First-principles data

(111) face of TiN with a full O adlayer, one-third H-capped, occupying the positions of the missing next N layer, F atom (bonded to Ti of the surface; one of 2 alike) of reacted SF6 (split into F4S (with no bond to the surface) and 2 × F (on Ti)), coverage 1.08 per nm² by PBEsol ΔSCF on r2SCAN+rVV10 geometries (remark: not checked against measurements; an idealized termination; other products may be lower) → F 1s binding energy shift relative to F bonded to S in gas-phase SF₆ (work function of the adsorbate-free surface added) -6.55 eV
the gas-phase dissociative electron attachment e⁻ + MoFCl5 → MoCl5⁻ + F by r2SCAN-D4//ωB97X-D3(BJ) (remark: not checked against measurements) → thermodynamic threshold energy at 0 K -0.63 eV
HfZrO4 (Pc), C on O's site next to Si on Hf's site, polar orthorhombic phase, Hf and Zr in alternate (001) planes, charge +4, at a 4-fold site of O, C1 symmetry, local vibrational mode: the 2nd highest of 5, mainly a stretch of O-C by RPBE at r2SCAN's lattice (remark: its lab check passed, but had no case like this) → harmonic frequency ω 1383 cm-1
orthorhombic Hf0.5Zr0.5O2 between TiN(111) electrodes with 5.6 more O per nm², Hf atom (bonded to 6 O at 2.07 to 2.45 Å and 1 C at 2.12 Å; bonded to the added C; 2.8 Å into the orthorhombic Hf0.5Zr0.5O2 from the electrode's outer plane that the polarization points towards) at interstitial C (1.4 Å outside the electrode's outer plane that the polarization points towards) in a stack by r2SCAN (remark: one small model of the interface; the oxide has a head-to-head domain wall; includes a wider rearrangement of the stack) → ground-state Bader charge of Hf 2.52 e, occupancy gain of the atom carrying the core hole (states within about ±1 eV of E_F) 0.43
butanal adsorbed on α-cristobalite SiO2(101) with 2.4 OSiMe3 and 2.4 OH per nm², coverage 0.61 per nm², intact by r2SCAN+rVV10 (remark: distant slab atoms move, so it may depend on the cell's size; one of several forms of this termination; at best metastable, as a reacted form is lower in r2SCAN+rVV10) → net Bader charge of the adsorbate 0.03 e, ΔE_vac on adsorption -0.22 eV
neutral O atom interacting with a neutral Ne atom in vacuum, lowest electronic state found, head-on collision, by centre-of-mass energy by scalar-relativistic MP2 (remark: not checked against measurements) → closest-approach distance at 1000 eV 0.2803 Å, closest-approach distance at 3000 eV 0.1554 Å
amorphous In-Zn oxide (In:Zn = 2:1), O atom (bonded to 3 In and 1 Zn; 3.26 Å from the defect) at an O vacancy holding one H (charge +1; as H on metal; the missing O was bonded to 3 In and 1 Zn; nearest metals Zn at 2.2 Å, In at 2.2 Å, In at 2.3 Å, In at 2.3 Å and Zn at 3.4 Å) by r2SCAN (remark: not checked against measurements; a learned potential made the glass; without the cell's charged background, about 0.2 eV higher per unit of positive charge; with the core hole its sign may differ) → initial-state O 1s core-level binding energy shift relative to the O average in the defect-free film 0.17 eV, initial-state ΔBE(O 1s) vs. the same atom without the defect -0.10 eV
single Ru adatom on the Cu(100) surface alloy with 25 at.% Pb in the outermost layer by r2SCAN+rVV10 (remark: this method missed its lab check on metal adatoms; the adatom is metastable, as it's lower once it enters or rearranges the surface; the added element's arrangement is assumed) → E_ads (vs. isolated atom, negative = bound) -3.589 eV
reaction C2* → 2 C* on Si-terminated PtSi(011) (axes b < a < c) by optB88-vdW//rev-vdW-DF2 (remark: not checked against measurements) → reaction energy for separately adsorbed reactants and products 1.84 eV
wurtzite AlN with 33.3% Mg and 16.7% Ta on the cation sublattice, stress-free, one quasi-random Al24Mg16Ta8N48 cell by HSE06 (remark: the same calculation in r2SCAN+rVV10 missed its lab check; functionals disagree widely) → electromechanical coupling factor kt² 35.5 %
Al(CH3CH(CH2)CH3)2(iPr-amd) adsorbed on Al-terminated θ-CuAl2(001), iPr-amd: N,N'-diisopropylacetamidinate by rev-vdW-DF2 → longest Al-C bond length in the adsorbate 2.37 Å, longest intra-adsorbate C-C bond length 1.54 Å, Al–N bond length in the adsorbate 1.95 Å, longest C-N bond length in the adsorbate 1.46 Å
decomposition of surface-bound CH₃CNHCH₂ to surface-bound CH₃CNHCH and hydrogen adatom on Rh(111) by rev-vdW-DF2 → d(C–H) at the transition state for the bond being cleaved 1.51 Å, magnitude of the imaginary frequency at the transition state in the rigid-slab approximation 765 cm-1, Q_ads^TS (Bader, net) -0.02 e, zero-point energy correction to the forward activation energy -0.13 eV
amorphous phase of In-Ga-Zn-O with 3:1:1 cation stoichiometry, Zn atom (neighbours O at 1.91, 1.94 and 2.01 Å; H at 1.70 Å; nearest metal Zn at 2.97 Å; 1.7 Å from the defect) at interstitial H (charge -1; as H on metal; nearest metals Zn at 1.7 Å, In at 1.9 Å, Zn at 2.3 Å, In at 2.7 Å and In at 3.3 Å) by r2SCAN ΔSCF (remark: not checked against measurements; a learned potential made the glass; usually not the lowest form at this charge; includes a lasting rearrangement of the glass; without the cell's charged background, about 0.2 eV higher per unit of positive charge) → Zn 2p core-level binding energy shift relative to the Zn average in the defect-free film 0.00 eV
Si(100)-(2×1), with one H on each dimer atom, reaction Si-H* + Ru(EtCp)(dmpd) → Si-Ru(dmpd)* + EtCpH (with further changes of bonds; Ru(EtCp)(dmpd) = (2,4-dimethylpentadienyl)(ethylcyclopentadienyl)ruthenium), 1.18 nm² cell by r2SCAN+rVV10 (remark: not checked against measurements; other bonds change too) → overall reaction energy, separated reactants to separated products 0.55 eV, product desorption energy 0.22 eV
Al_N substitutional defect in the TiN(001)/m-HfO₂(010)/TiN(001) heterostructure, 2.4 Å from the electrode's outer plane at interface 1, at a site bonded to 5 Ti, 9.4×10¹³ per cm² by LAK (remark: one site in one model; the defect moves or rebonds away from this site; only its sign was checked against measurements) → ΔΦ_B,n (> 0 when the effective work function increases) 0.18 eV
the reaction Ni(PF3)4(g) + 2/3 Si3H8(g) → NiSi2(s) + 4 PF3(g) + 8/3 H2(g) by ωB97M(2) with measured sublimation enthalpies and rev-vdW-DF2's formation energy of the solid (remark: the same calculation in ωB97M-V missed its lab check) → ΔH_298K for the reaction 2.09 eV
polar o-ZrO₂ with 3.12% of the cations replaced by Ba and 1.56% of the O sites left vacant as compensation, (111) film at +3% biaxial strain, one quasi-random Zr31BaO63 cell, uniform polarization reversal with the polar and spacer layers swapping roles by LDA (remark: not checked against measurements) → polarization switching barrier 22.8 meV per formula unit, energy difference between the reversed and initial states at fixed dopant positions 12.3 meV per formula unit, c-axis spontaneous polarization, half the polarization change on switching 43.6 μC/cm²
neutral He atom interacting with a neutral Te atom in vacuum, lowest electronic state found, classical scattering by the repulsive part of the potential, He striking Te at rest, by laboratory energy by scalar-relativistic r2SCAN (remark: not checked against measurements) → −(1/N)(dE/dx)_n at E = 103 eV 11.1 eV Å², −(1/N)(dE/dx)_n at E = 309 eV 16.8 eV Å², −(1/N)(dE/dx)_n at E = 1031 eV 22.4 eV Å², −(1/N)(dE/dx)_n at E = 3094 eV 25.1 eV Å²
solid Ti(hmds)2Cl2, molecular crystal, space group P212121, 4 formula units per primitive cell by rev-vdW-DF2 → ⟨Ti–Cl⟩ 2.247 Å, ⟨Ti–N⟩ 1.887 Å, min. intermol. H-H dist. 2.11 Å, shortest intermolecular Cl···H distance 2.82 Å, shortest intermolecular Si···H distance 3.29 Å
substitutional As at the Si site 4.9 Å below the Ni/Si-terminated NiSi(111) surface, axes b < a < c by rev-vdW-DF2 (remark: this method missed its lab check on pure metals) → formation energy of substitutional As at the Si site relative to AsH₃(g) − 3/2 H₂(g) and Si(s) -0.14 eV
amorphous Ta₂O₅ with 4.7 OH/nm², reaction O-H* + Ru(EtCp)2 → O-Ru(EtCp)* + EtCpH (Ru(EtCp)2 = bis(ethylcyclopentadienyl)ruthenium) at a full inhibitor layer of trimethoxy(propyl)silane (bound by Si(nPr)(OMe)3 + H* → SiC5H13O2* + CH4O; 1.6 per nm²), 1.27 nm² cell, gas at 10 Pa by transition-state theory on optB88-vdW//r2SCAN+rVV10 (remark: not checked against measurements; one patch of a glass that a learned potential made; the separated products may be too high; the slab has a lower form; with estimated vibrations) → Arrhenius-form activation energy for release of the gaseous product from the surface at 250 °C 0.75 eV, log10[k_des(product) (s⁻¹)] at 250 °C 12.4
wurtzite GaN with Y on 16.7% of the cation sites, (0001) film at -3% biaxial strain, one quasi-random Ga40Y8N48 cell, single domain by r2SCAN (remark: not checked against measurements) → piezoelectric tensor component e33 0.62 C/m2, piezoelectric tensor component e31 -0.72 C/m2, piezoelectric tensor component e15 -0.56 C/m2, e31,f piezoelectric coefficient of a substrate-clamped film -0.94 C/m2
P42/nmc-phase ZrO₂ whose cation sites are 3.12% Zn and whose O sites are 1.56% vacant, the vacancies compensating the dopant, clamped to the polar phase's (001) plane at 0% biaxial strain, in its own lowest orientation, one quasi-random Zr31ZnO63 cell by PBEsol (remark: the same calculation in r2SCAN+rVV10 missed its lab check) → mean strain-clamped static permittivity, electronic plus ionic 54.0, clamped static out-of-plane κ for a fourfold axis lying in the film plane 71.9, smallest principal component of the clamped static dielectric tensor 19.9, middle principal static relative permittivity at fixed strain 69.9, greatest principal value of the static relative permittivity tensor at zero strain change 72.3
aqueous-phase complex formation equilibrium [Ga(H₂O)₆]³⁺ + HO₂⁻ ⇄ [Ga(HO₂)(H₂O)₅]²⁺ + H₂O, ligand, in any protonation state: peroxide by ωB97M-V/SMD//B3LYP-D4 with 12 explicit outer waters plus a DLPNO-CCSD(T) correction found without them (remark: the same calculation in ωB97M-V/SMD missed its lab check; the method's mean absolute error on like measurements is 2.3 log units) → log stability constant (log₁₀ K) at 25 °C 10.2